Simulation summary

With AM05, we obtain for Mg₂AsN₃ (Cmc2₁) ([100]–[001] shear strain: +3.38%) a calculated band gap Eg of 2.71 eV.
Calculations on W2Pt4Ni3 (C2/m) with HISS yield a calculated band gap Eg of 0.00 eV.
With WC, we obtain for La₂Rh₃Al (R3̄m) a calculated band gap Eg of 0.00 eV.
With optPBE-vdW, we obtain for La4Rh4InPb (C2/m) a calculated band gap Eg of 0.00 eV.
With PBE0-1/3, we obtain for CrSi2 (Fddd) (+2.25% shear strain between [010] and [100]) (remark: doubtful) a calculated band gap Eg of 1.73 eV. Experimentally, unstrained CrSi2 (phase not stated) has a band gap of 0.3 eV (single crystal, thermal gap from resistivity slope, high-temperature resistivity).
With PBEsol, we obtain for Sc₃Li₄Si₄ (Immm) (in the Sc₃Cu₄Si₄ lattice) a calculated band gap Eg of 0.00 eV.
Calculations on AgRu₇ (Fm3̄m) with PBEsol yield a calculated band gap Eg of 0.00 eV.
Calculations on CeAs₅ (P2₁/m) with HSE06 yield a calculated band gap Eg of 0.00 eV.
With HSE06, we obtain for MgTl2CdF6 (P4/mmm) a calculated band gap Eg of 5.06 eV.
Calculations on Sr₂BO₃Br (P321) with WC yield a calculated band gap Eg of 2.56 eV.
With r2SCAN, we obtain for Mg2AgO6Br (R3) (on the lattice of Mg2AgO6I) (remark: doubtful: the cell's symmetry or starting geometry may have kept it from a lower structure) a calculated band gap Eg of 0.00 eV.
With PBEsol, we obtain for Ir2Co5 (R-3m) (+0.75% biaxial strain in the (0001) plane) a calculated band gap Eg of 0.00 eV.